First-principles data

Crystal & Symmetry & Case & Theory & Remark & Result & experiment \\
\hline
SrAg2Te2 & C2/c & - & DFT (LDA) & - & calculated lowest direct bandgap 0.866 eV & - \\
InAlWO6 & P-31c & +2.4% (11-20) biaxial strain & DFT-r2SCAN & - & calculated lowest direct bandgap 3.149 eV & - \\
C4H5BrClN3 & P-1 & at 1.5 GPa & HSE06+D3(BJ) & - & calculated lowest direct bandgap 3.316 eV & - \\
BaCa5ZrO8 & Immm & - & DFT-HSE06 & - & calculated lowest direct bandgap 5.056 eV & - \\
Sn2SiGeO8 & I-4m2 & - & EV93 & - & calculated lowest direct bandgap 2.139 eV & - \\
Mg2CdZnTe4 & Cm & uniaxial strain ε = -0.5% along [001] & DFT-PBEsol & - & calculated lowest direct bandgap 1.391 eV & - \\
ScAgSnS4 & Imma & - & HISS & - & calculated lowest direct bandgap 1.461 eV & - \\
C6H2B2Cl2S4 & P-1 & pressure: 2 GPa & DD-RSH-CAM & - & calculated lowest direct bandgap 5.225 eV & - \\
CdPb4Se3Te2 & Cm & using the CdHg4Se3Te2 cell parameters & DFT (LDA) & - & calculated lowest direct bandgap 0.835 eV & - \\
MgCd2Cl6 & C2/m & - & DFT-HSE06 & - & calculated lowest direct bandgap 5.332 eV; directionally averaged hole effective mass (harmonic mean) 1.559 m0 & - \\
SrZrP2O8 & P-3m1 & - & DFT-HSE06 & - & calculated lowest direct bandgap 5.634 eV; directionally averaged hole effective mass (harmonic mean) 2.130 m0 & - \\
SiSn & P3m1 & -0.75% biaxial strain in the (0001) plane & DFT-PBEsol & - & calculated lowest direct bandgap 0.409 eV & - \\
BaSnSb2O8 & C2/m & - & B3PW91 & - & calculated lowest direct bandgap 3.970 eV & - \\
Zn2PbSe4 & I-4 & - & PBE0 & - & calculated lowest direct bandgap 1.430 eV & - \\
Pb2SnZr3O9 & Cmmm & - & evGW@r2SCAN & - & calculated lowest direct bandgap 2.851 eV; median optical transition energy 6.585 eV & - \\
KAlSe2 & I-42d & - & MN15 & - & calculated lowest direct bandgap 4.936 eV & - \\
SrAg2SnS3Se & P1 & uniaxial strain ε = -0.75% along [010] & DFT-HSE06 & - & calculated lowest direct bandgap 1.857 eV; elastic strain energy 0.152 meV atom⁻¹; uniaxial stress σ (positive in tension) -0.214 GPa & - \\
inverse perovskite Sr3GeO & Pnma & uniaxial strain ε = -2.4% along [010] & evGW0@r2SCAN & doubtful: the k-mesh, or the interpolation on it, may be too coarse & calculated lowest direct bandgap 0.714 eV & - \\
ordered In0.8Al0.2As & Cm & -0.75% (100) biaxial strain & DFT-HSE06 & - & calculated lowest direct bandgap 0.874 eV; elastic strain energy 1.178 meV atom⁻¹; mean biaxial stress (tension positive) -0.914 GPa & - \\
Ta3N5 & Cmcm & +3% uniaxial strain along [001] & DFT-r2SCAN & - & calculated lowest direct bandgap 1.831 eV & - \\
C6H12Te2 & P-1 & - & HSEsol & - & calculated lowest direct bandgap 1.814 eV & - \\
Ag2HgGeSOTe2 & P1 & -1% (001) biaxial strain & DFT-r2SCAN & doubtful: it relaxed to a cell whose proportions differ from the given one's by over 8% & calculated lowest direct bandgap 0.181 eV & - \\
Pb4SrTe5 & R-3m & +1.6% biaxial strain parallel to (0001), zero out-of-plane strain & DFT-HSE06 & - & calculated lowest direct bandgap 1.504 eV & - \\
SnSe & - & nanosheet, in-plane ε_xx = ε_yy = +6% & DFT-r2SCAN & doubtful: it relaxed to a cell whose proportions differ from the given one's by over 8% & calculated lowest direct bandgap 1.877 eV & - \\
Cs2HfF4Br2 & C2/m & +3% (001) biaxial strain & DFT-HSE06 & - & calculated lowest direct bandgap 6.265 eV & - \\
Ca2SnO4 & Pbam & +3% biaxial strain in the (001) plane & DFT-r2SCAN & - & calculated lowest direct bandgap 3.336 eV & unstrained Ca2SnO4 (Pbam): band gap 5.05 eV \\
Mn2GeSe4 & I-42m & - & DFT-HSE06 & - & calculated lowest direct bandgap 2.405 eV; maximum site-projected spin moment 4.335 μ_B & - \\
SrSbO3 & C2/m & - & DFT-HSE06 & - & calculated lowest direct bandgap 2.838 eV & - \\
Tl2Cu2ZrSe4 & C2/m & - & PBEsol0 & - & calculated lowest direct bandgap 1.449 eV & - \\
Cs6H2ClF3 & Cm & - & DD-r2SCANH+SOC & - & calculated lowest direct bandgap 6.163 eV & - \\
MgSn3PbSe5 & Cm & uniaxial ε_[001] = +1%, ε_⊥ = 0 & DFT-r2SCAN & - & calculated lowest direct bandgap 0.717 eV & - \\
B3N2P & Fmm2 & pressure: 1 GPa & rev-vdW-DF2 & doubtful: the gap is so narrow that the bands may be crossed or inverted & calculated lowest direct bandgap 0.419 eV & - \\